DFT results

Pb2MoWO8 in I-4 by PBE0@PBE -> calculated energy gap 4.86 eV
tetragonal InBi (1 0 0) surface in P4/nmm, No. 129, film thickness 12.2 Å by DFT-PBEsol -> surface energy γ 0.50 J/m²
cubic diamond (C), (1 1 1) surface, 10.3 Å film with H-terminated surfaces by PBE+D4 (remark: doubtful) -> calculated E<sub>g</sub>^dir 5.017 eV; vs measured: bulk C (diamond, Fd-3m): smallest direct gap = 7.12 eV (single crystal, 133 K, reflectance)
tetragonal LiAlO<sub>2</sub> in P4<sub>1</sub>2<sub>1</sub>2, No. 92 by DFT-PBEsol -> direction-averaged optical dielectric constant 2.780, directionally averaged long-wavelength refractive index 1.667, linear birefringence (e-ray index minus o-ray index) -0.020; vs measured: refractive index = 1.6197 (γ, single crystal, at 633 nm, in the basal plane)